Computed values

With PET-MAD-S 1.6 (machine-learned potential), we obtain for Hg3Cd3SSe5 [P3m1] a G_Hill of 15.43 GPa, a VRH-averaged elastic modulus E of 41.85 GPa, an elastic stiffness coefficient c11 of 70.47 GPa, an elastic stiffness coefficient c12 of 39.43 GPa, an elastic stiffness coefficient c13 of 34.61 GPa and an elastic stiffness coefficient c33 of 78.83 GPa. Calculations on Ni2PtGe4 [R-3m, no. 166] (+2.4% biaxial strain in the (0001) plane) with DFT-r2SCAN yield a lattice strain perpendicular to the (0001) planes of -1.229 %. Calculations on Mo6AlNb [P4/mmm, no. 123] with PET-OMat-S (machine-learned potential) yield a bulk elastic modulus of 210 GPa. Calculations on TaTiScO6 [P-31c, no. 163] with TPSS yield a volume per atom of 11.6 Å³ per atom. With SevenNet-l3i5 (machine-learned potential), we obtain for Si2CN4 [Aea2] (+1% uniaxial strain along [010]) a strain energy of 1.506 meV atom⁻¹ and a longitudinal stress in uniaxial tension (+) or compression (−) of 3.608 GPa. Calculations on W3Hf2Ta3C8 [P2/m] with DFT-PBEsol yield a formation energy of -0.50 eV per atom. With AM05, we obtain for PdAg3La2 [Pmm2, no. 25] (remark: doubtful: it includes the strain energy of another functional's geometry) a formation energy of -0.37 eV per atom. With DFT-r2SCAN, we obtain for Al4Cu2Ag [R-3m, no. 166] (at 8 GPa) a relative volume change of -6.106 %. Calculations on MoNbSe2Te2 [P3m1] with rev-vdW-DF2 (remark: doubtful: it includes the strain energy of another functional's geometry) yield a formation energy of -0.39 eV per atom. Calculations on Y5Pb2O12 [C2/m] with SevenNet-0 (machine-learned potential) yield a G_Hill of 47.37 GPa, a VRH-averaged elastic modulus E of 125.8 GPa, a polycrystalline Poisson's ratio ν (Hill average) of 0.328, a v_L (polycrystal) of 5.439 km s⁻¹, a polycrystalline transverse sound velocity of 2.753 km s⁻¹ and a Debye temperature from elastic constants of 375.1 K. Calculations on AlLuZnSe4 [I-4, no. 82] with AM05 yield a hole effective mass m_h* harmonically averaged over directions of 1.406 m0. Calculations on Y4HfZr3O14 [R-3m] (+3% biaxial strain in the (0001) plane) with DFT-r2SCAN yield a cell parameter a of 7.631 angstrom, a c of 17.79 angstrom, a D_calc of 5.731 g/cm³, an avg. NN distance r_NN of 2.139 angstrom, a shortest O–neighbor distance in the first coordination shell of 2.057 angstrom and a maximum first-shell O–neighbour separation r_max of 2.314 angstrom. Calculations on NbHfS3Te [P3m1, no. 156] (+0.75% uniaxial strain along [1-100]) with r2SCAN+rVV10 yield a cell parameter a of 3.589 angstrom, a c of 12.27 angstrom, a D_calc of 6.033 g/cm³, an avg. NN distance r_NN of 2.565 angstrom, a shortest Hf–neighbor distance in the first coordination shell of 2.488 angstrom and a maximum first-shell Hf–neighbour separation r_max of 2.490 angstrom. Calculations on Sn3Pb3Se4Te2 [C2/m, no. 12] with DFT (LDA) (remark: doubtful: it includes the strain energy of another functional's geometry) yield a formation energy of -0.38 eV per atom. With M05-2X, we obtain for CuBSSe [Cc, no. 9] (at 12 GPa) a calculated minimum direct band gap of 4.548 eV. In experiments on Cu5La (P6/mmm), the formation enthalpy is -75.7 kJ/mol (298 K). With DFT-r2SCAN, we obtain for Cu5La [F-43m, no. 216] a formation energy of -0.09 eV per atom. With DFT (LDA), we obtain for Sn3S4Te2 [P-3m1, no. 164] (on the lattice of Ti3S4Te2) a calculated E_g of 0.00 eV. Measurements on unstrained Cu4AgDy (AuBe5 type, F-43m) find a saturation moment per atom of 1.47 μB (polycrystal, 4.2 K, extrapolated to infinite field, Faraday magnetization). Calculations on Cu4AgDy [F-43m, no. 216] (on the lattice of UAgCu4) with HLE17 yield a magnetic moment per atom of 0.78 μB/atom. With r2SCAN+rVV10, we obtain for Pb5SiO8 [P-1] (remark: doubtful) a CBM effective mass of 1.40 m0. Calculations on C8H8N2S2 [C2/c, no. 15] (at 3 GPa) with HSE06+D3 yield a volume per atom of 9.3 Å³ per atom. When unstrained InN (P63mc) is measured, the band gap is 0.7 eV (300 K, direct). With B3LYP, we obtain for InN (+1.12% shear strain between [1-100] and [11-20]) a calculated E_g of 0.93 eV. Calculations on In2AgAu [P3m1, no. 156] (at 4 GPa) with DFT-PBEsol (remark: doubtful) yield a mean Fermi velocity ⟨v_F⟩ of 9.706 10⁵ m/s. Calculations on AgAu [I41/amd, no. 141] (started as I41/amd) with DFT-r2SCAN yield a bulk elastic modulus of 128 GPa. Calculations on PdNi5Te6Se2 [R3m] with DFT-r2SCAN yield a calculated E_g of 0.00 eV.